Simulation summary

compound  symmetry  system  lab value  functional  remark  result
CTi2  P-3m1, no. 164  -  -  SevenNet-0 (machine-learned potential)  -  VRH shear modulus G 59.26 GPa; polycrystalline Young's modulus (Hill) 153.1 GPa; elastic stiffness c11 289.9 GPa; elastic stiffness c12 82.04 GPa; elastic stiffness c13 60.25 GPa; elastic stiffness c33 164.8 GPa
Y4LuSb5 (yttrium lutetium antimonide)  I4/m, no. 87  -  -  MACE-MPA-0 (machine-learned potential)  -  VRH shear modulus G 35.26 GPa; polycrystalline Young's modulus (Hill) 88.20 GPa; elastic stiffness c11 127.0 GPa; elastic stiffness c12 31.69 GPa; elastic stiffness c13 18.33 GPa; elastic stiffness c33 140.5 GPa
cubic rubidium trichloromanganate  -  -  RbMnCl3 (phase not stated): ordered moment = 3.9 μB (for Mn, 4.2 K, from (100)+(003)+(101) magnetic lines, neutron diffraction)  DFT (r2SCAN)  -  VRH shear modulus G 19.62 GPa; polycrystalline Young's modulus (Hill) 49.82 GPa; largest atomic spin magnetic moment 4.468 Bohr magnetons; ν (Hill average) 0.270; longitudinal sound velocity v_l (polycrystalline) 4.394 km/s; aggregate shear-wave velocity V_S 2.468 km/s
Cs3ClBr2  P-3m1, no. 164  -  -  MACE-MPA-0+D3(BJ) (machine-learned potential)  -  VRH shear modulus G 5.30 GPa; polycrystalline Young's modulus (Hill) 14.09 GPa; elastic stiffness c11 20.83 GPa; elastic stiffness c12 8.73 GPa; elastic stiffness c13 11.82 GPa; elastic stiffness c33 17.08 GPa
Mn6NO  R-3, no. 148  -  -  SevenNet-l3i5 (machine-learned potential)  not the ground state  VRH shear modulus G 103.3 GPa; polycrystalline Young's modulus (Hill) 254.9 GPa; elastic stiffness c11 286.1 GPa; elastic stiffness c12 111.0 GPa; elastic stiffness c13 78.91 GPa; elastic stiffness c33 325.9 GPa
AgAl2S4 (silver aluminum sulfide)  P-42m, no. 111  -  -  MACE-MPA-0 (machine-learned potential)  -  VRH shear modulus G 15.07 GPa; polycrystalline Young's modulus (Hill) 39.81 GPa; elastic stiffness c11 48.54 GPa; elastic stiffness c12 36.62 GPa; elastic stiffness c13 27.44 GPa; elastic stiffness c33 53.50 GPa
Si3As4  P-43m, no. 215  -  -  WC  -  VRH shear modulus G 41.78 GPa; polycrystalline Young's modulus (Hill) 103.5 GPa; elastic stiffness c11 105.3 GPa; elastic stiffness c12 46.61 GPa; elastic stiffness c44 52.95 GPa
CdHgZnS3 (cadmium mercury zinc sulfide)  P3m1, no. 156  -  -  MACE-MPA-0 (machine-learned potential)  -  VRH shear modulus G 17.96 GPa; polycrystalline Young's modulus (Hill) 48.44 GPa; elastic stiffness c11 80.32 GPa; elastic stiffness c12 37.56 GPa; elastic stiffness c13 36.87 GPa; elastic stiffness c33 99.48 GPa
Al4InP4As  I-4, no. 82  in the GaAl4P4As lattice  -  MACE-MPA-0 (machine-learned potential)  -  VRH shear modulus G 39.16 GPa; polycrystalline Young's modulus (Hill) 104.7 GPa; elastic stiffness c11 149.0 GPa; elastic stiffness c12 79.14 GPa; elastic stiffness c13 92.36 GPa; elastic stiffness c33 138.2 GPa
In4HgAs4S  R3m, no. 160  -  -  MACE-MPA-0+D3(BJ) (machine-learned potential)  -  VRH shear modulus G 18.25 GPa; polycrystalline Young's modulus (Hill) 49.31 GPa; elastic stiffness c11 86.02 GPa; elastic stiffness c12 42.11 GPa; elastic stiffness c13 36.92 GPa; elastic stiffness c33 93.94 GPa
La2NiIn4Ge2  I4/mmm  -  -  MACE-MPA-0 (machine-learned potential)  -  VRH shear modulus G 32.94 GPa; polycrystalline Young's modulus (Hill) 84.54 GPa; elastic stiffness c11 107.9 GPa; elastic stiffness c12 45.93 GPa; elastic stiffness c13 39.11 GPa; elastic stiffness c33 120.4 GPa
Ba2RuN2 (barium ruthenium nitride)  I4/mmm, no. 139  -  -  DFT (r2SCAN)  doubtful: differences from other cells or methods may come from unequal k-meshes, smearings or other settings  VRH shear modulus G 25.83 GPa; polycrystalline Young's modulus (Hill) 67.95 GPa; elastic stiffness c11 96.56 GPa; elastic stiffness c12 42.53 GPa; elastic stiffness c13 39.84 GPa; elastic stiffness c33 115.1 GPa
dimanganese nitride  P-31m, no. 162  -  -  hybrid DFT (HSE06)  doubtful  VRH shear modulus G 61.65 GPa; polycrystalline Young's modulus (Hill) 158.0 GPa; elastic stiffness c11 208.0 GPa; elastic stiffness c12 87.61 GPa; elastic stiffness c13 62.05 GPa; elastic stiffness c33 243.2 GPa
PtNi2Cd4  R-3m  -  -  SevenNet-l3i5 (machine-learned potential)  -  VRH shear modulus G 18.45 GPa; polycrystalline Young's modulus (Hill) 51.51 GPa; elastic stiffness c11 103.1 GPa; elastic stiffness c12 78.14 GPa; elastic stiffness c13 67.43 GPa; elastic stiffness c33 110.2 GPa
Hf4C3O  Cmmm  -  -  MACE-MPA-0 (machine-learned potential)  -  VRH shear modulus G 167.9 GPa; polycrystalline Young's modulus (Hill) 416.1 GPa; ν (Hill average) 0.239; longitudinal sound velocity v_l (polycrystalline) 6.147 km/s; aggregate shear-wave velocity V_S 3.599 km/s; Debye temperature from elastic constants 515.1 K
Cr-Rh-Ni compound CrRh2Ni9  P4/mmm, no. 123  -  -  DFT (PBEsol)  -  VRH shear modulus G 106.5 GPa; polycrystalline Young's modulus (Hill) 277.9 GPa; elastic stiffness c11 324.2 GPa; elastic stiffness c12 197.1 GPa; elastic stiffness c13 192.0 GPa; elastic stiffness c33 320.3 GPa
VNb2TiN4  P3m1  -  -  MACE-MPA-0 (machine-learned potential)  -  VRH shear modulus G 149.9 GPa; polycrystalline Young's modulus (Hill) 391.1 GPa; elastic stiffness c11 548.3 GPa; elastic stiffness c12 192.3 GPa; elastic stiffness c13 226.5 GPa; elastic stiffness c33 620.7 GPa
Ag2TiCl6 (silver titanium chloride)  R-3, no. 148  in the Ag2ZrCl6 lattice  -  r²SCAN+D3(BJ)  -  VRH shear modulus G 5.93 GPa; polycrystalline Young's modulus (Hill) 15.65 GPa; elastic stiffness c11 20.82 GPa; elastic stiffness c12 11.79 GPa; elastic stiffness c13 8.34 GPa
TiAg2SSe2  Cmc2_1, no. 36  -  -  PET-OMAD-S (machine-learned potential)  -  VRH shear modulus G 11.88 GPa; polycrystalline Young's modulus (Hill) 32.36 GPa; ν (Hill average) 0.363; longitudinal sound velocity v_l (polycrystalline) 3.171 km/s; aggregate shear-wave velocity V_S 1.472 km/s; Debye temperature from elastic constants 173.8 K
TaRh5  Cmmm  -  -  MACE-MPA-0 (machine-learned potential)  -  VRH shear modulus G 133.8 GPa; polycrystalline Young's modulus (Hill) 344.8 GPa; ν (Hill average) 0.289; longitudinal sound velocity v_l (polycrystalline) 5.856 km/s; aggregate shear-wave velocity V_S 3.191 km/s; Debye temperature from elastic constants 433.1 K
Fe3Ni  P4/mmm  -  -  EAM (force field)  -  VRH shear modulus G 63.99 GPa; polycrystalline Young's modulus (Hill) 169.3 GPa; energy per atom referenced to the R-3m structure 2.83 meV atom⁻¹; ν (Hill average) 0.323; longitudinal sound velocity v_l (polycrystalline) 5.509 km/s; aggregate shear-wave velocity V_S 2.819 km/s
Na2ThP2  P-3m1  -  -  MACE-MPA-0 (machine-learned potential)  -  VRH shear modulus G 26.78 GPa; polycrystalline Young's modulus (Hill) 67.21 GPa; elastic stiffness c11 91.31 GPa; elastic stiffness c12 33.80 GPa; elastic stiffness c13 30.35 GPa; elastic stiffness c33 54.35 GPa
MgZn2HgSe4 (magnesium zinc mercury selenide)  Aem2, no. 39  -  -  PET-OMAD-S (machine-learned potential)  -  VRH shear modulus G 19.49 GPa; polycrystalline Young's modulus (Hill) 52.22 GPa; frequency of the highest optical mode at Γ in the computed cell 291.8 1/cm; configurational energy (I-4 ordering taken as zero) 0.654 meV atom⁻¹; ν (Hill average) 0.340; longitudinal sound velocity v_l (polycrystalline) 3.775 km/s
GaScLi2Se2Te2  P1, no. 1  -  -  PET-OMAD-S (machine-learned potential)  -  VRH shear modulus G 11.72 GPa; polycrystalline Young's modulus (Hill) 31.20 GPa; ν (Hill average) 0.331; longitudinal sound velocity v_l (polycrystalline) 3.293 km/s; aggregate shear-wave velocity V_S 1.655 km/s; Debye temperature from elastic constants 185.9 K
strontium hexafluorogermanate  R-3, no. 148  -  -  SevenNet-0 (machine-learned potential)  -  VRH shear modulus G 13.27 GPa; polycrystalline Young's modulus (Hill) 26.62 GPa; elastic stiffness c11 24.52 GPa; elastic stiffness c12 -10.53 GPa; elastic stiffness c13 8.88 GPa; elastic stiffness c33 35.53 GPa
Al4CdSb4Te  R3m, no. 160  -  -  PET-OMAD-S (machine-learned potential)  -  VRH shear modulus G 26.20 GPa; polycrystalline Young's modulus (Hill) 66.84 GPa; elastic stiffness c11 89.07 GPa; elastic stiffness c12 31.41 GPa; elastic stiffness c13 27.66 GPa; elastic stiffness c33 94.85 GPa
HgAg2GeSSe3  Cm, no. 8  -  -  PET-OMAD-S+D3(BJ) (machine-learned potential)  -  VRH shear modulus G 12.44 GPa; polycrystalline Young's modulus (Hill) 34.22 GPa; ν (Hill average) 0.375; longitudinal sound velocity v_l (polycrystalline) 3.067 km/s; aggregate shear-wave velocity V_S 1.373 km/s; Debye temperature from elastic constants 160.2 K
Zn4Se3S  P-43m, no. 215  -  -  DFT (PBEsol)  -  VRH shear modulus G 29.85 GPa; polycrystalline Young's modulus (Hill) 78.13 GPa; elastic stiffness c11 92.76 GPa; elastic stiffness c12 55.78 GPa; elastic stiffness c44 41.15 GPa
Mo2SSe3  P3m1, no. 156  -  -  r²SCAN+D3(BJ)  -  VRH shear modulus G 38.05 GPa; polycrystalline Young's modulus (Hill) 92.58 GPa; elastic stiffness c11 197.9 GPa; elastic stiffness c12 49.03 GPa; elastic stiffness c13 11.70 GPa
Ta6AlGaP  P-6  -  -  MACE-MPA-0 (machine-learned potential)  -  VRH shear modulus G 82.89 GPa; polycrystalline Young's modulus (Hill) 218.5 GPa; elastic stiffness c11 301.6 GPa; elastic stiffness c12 143.5 GPa; elastic stiffness c13 156.1 GPa; elastic stiffness c33 288.1 GPa
In6Al2O (indium aluminum oxide)  Fm-3m, no. 225  in the Sc6Al2O lattice  -  DFT (PBEsol)  -  VRH shear modulus G 15.06 GPa; polycrystalline Young's modulus (Hill) 43.25 GPa; elastic stiffness c11 124.7 GPa; elastic stiffness c12 106.2 GPa; elastic stiffness c44 20.83 GPa; ν (Hill average) 0.436
Li2MgSiS4  Ama2, no. 40  -  -  PET-OMat-S (machine-learned potential)  -  VRH shear modulus G 10.37 GPa; polycrystalline Young's modulus (Hill) 27.66 GPa; frequency of the highest optical mode at Γ in the computed cell 577.4 1/cm; configurational energy (I-42m ordering taken as zero) 182.3 meV atom⁻¹; ν (Hill average) 0.334; longitudinal sound velocity v_l (polycrystalline) 4.657 km/s